Calculated properties

1. Cl2F4KRbTi in #8: r2SCAN+D3(BJ)-ATM computed VBM–CBM gap 3.67 eV
2. C16 RhZr2: PBEsol ΔH_f -0.57 eV atom⁻¹